{"formula": "SiH(NMe2)3 adsorbed on Ru(0001), with a full layer of H in fcc hollows", "case": "coverage 0.99 per nm², intact", "xc": "r2SCAN+rVV10", "remark": "not checked against measurements", "ΔE_ads (negative means binding) [eV]": -0.78}
{"formula": "TiCl4 bound to hydroxylated monoclinic HfO2(-111), areal OH densities: terminal 2.3/nm², bridging 2.3/nm²", "case": "coverage 0.76 per nm², intact", "xc": "RPBE-D3//r2SCAN+rVV10", "remark": "not checked against measurements; a bond of the surface opens", "ΔE_ads (negative means binding) [eV]": -1.87}